| crystal | space group | system | method | remark | result |
|---|---|---|---|---|---|
| LaAlWO6 | P312, no. 149 | - | B3LYP | - | calculated widest band gap in the vicinity of the Fermi level 4.898 eV; calculated HOMO-LUMO gap 4.898 eV |
| ordered NbW0.8Mo0.2 | P4/mmm, no. 123 | (101) face, 6.3 Å film | hybrid DFT (HSE06) | doubtful: it includes the strain energy of another functional's geometry | surface energy 3.52 J/m² |